{"formula": "Zr2Ti2N3", "sg": "C2/m", "xc": "MACE-MPA-0 (machine-learned potential)", "bulk elastic modulus [GPa]": 210}
{"formula": "PtSe₄", "sg": "P2₁/c", "xc": "rVV10", "bulk elastic modulus [GPa]": 38}
{"formula": "half-Heusler LiMgAs", "xc": "GGA-PBEsol", "bulk elastic modulus [GPa]": 49}
{"formula": "Co₂AgSn₄", "sg": "R-3m", "xc": "PET-OMat-S (machine-learned potential)", "bulk elastic modulus [GPa]": 81}
{"formula": "Sc2Zn3In3", "sg": "Pmmm", "xc": "MACE-MPA-0 (machine-learned potential)", "bulk elastic modulus [GPa]": 65}
{"formula": "La₂Pd₂Cu", "sg": "Immm", "xc": "r²SCAN", "bulk elastic modulus [GPa]": 83}
{"formula": "NbMo3Co3", "sg": "P-6m2", "xc": "r²SCAN", "bulk elastic modulus [GPa]": 269}
{"formula": "Zr₂TiAu", "sg": "P4/mmm", "xc": "GGA-PBEsol", "bulk elastic modulus [GPa]": 125}